lutetium nickel borocarbide in I4/mmm was studied in r²SCAN, where its electric field gradient V_zz at C equals -1.83 ×10²¹ V/m² and its η_Q(C) equals 0.00.
Cu3Zn9Zr2 in Cmcm was studied in r²SCAN, where its electric field gradient V_zz at Zr equals -1.00 ×10²¹ V/m², its η_Q(Zr) equals 0.65, its magnitude of the Zr quadrupole coupling constant equals 4.26 MHz and its highest pure quadrupole resonance frequency of zirconium equals 1.20 MHz.
Within r²SCAN, Lu2GeO5 in P21/c is found to have an electric field gradient V_zz at Ge of 8.49 ×10²¹ V/m², a η_Q(Ge) of 0.70, a magnitude of the Ge quadrupole coupling constant of 40.2 MHz and a highest pure quadrupole resonance frequency of germanium of 6.43 MHz.
C2GaPTa4 in P-6m2 was studied in r²SCAN, where its electric field gradient V_zz at Ga equals -12.9 ×10²¹ V/m², its η_Q(Ga) equals 0.00, its magnitude of the Ga quadrupole coupling constant equals 53.3 MHz, its highest pure quadrupole resonance frequency of gallium equals 26.7 MHz, its electric field gradient V_zz at C equals 0.20 ×10²¹ V/m² and its η_Q(C) equals 0.00.